| Formula | Theory | Remark | Result |
|---|---|---|---|
| BP(110) [F-43m]/CdSe(110) [F-43m] interface, fit 2 | r²SCAN+rVV10 | - | work of interfacial separation 0.713 J m-2; smallest cross-interface atomic separation 2.15 Å; interface dipole 1.03 eV |
| Fe(100) [Im-3m]/LaSe(100) [Fm-3m] interface | r²SCAN+rVV10 | - | work of interfacial separation 1.46 J m-2; smallest cross-interface atomic separation 2.55 Å; contact potential difference (CPD) 1.48 eV |
| AlGaAs2(001) [P-4m2] [zincblende (100)]/PrN(100) [Fm-3m] interface | r²SCAN+rVV10 | - | work of interfacial separation 1.15 J m-2; smallest cross-interface atomic separation 1.94 Å; interface dipole 2.17 eV |
| Cu(111) deposited on TiO2-terminated BaTiO3(001) (cubic perovskite structure) | r²SCAN+rVV10 | this method failed a lab check: a work of adhesion's change between two substrates | work of separation (WoS) 1.18 J m-2; adhesion energy W_ad (capped at twice the metal's surface energy) 1.18 J m-2; wetting angle 111 deg |